* Cu3Au-type MnNi3, +2% strain along [110], no Poisson relaxation: LDA (VWN) density of electronic states g(E) within roughly 0.2 eV on either side of the Fermi level 1.278 states/eV per atom, Fermi-surface average of vF 2.183 10⁵ m/s, degree of spin polarisation around EF 12.72 %, largest atomic spin magnetic moment 3.017 μ_B [expt.: unstrained MnNi3 (Cu3Au type, ordered, Pm-3m): ordered moment 3.18 μB (for Mn, 298 K, neutron diffraction)]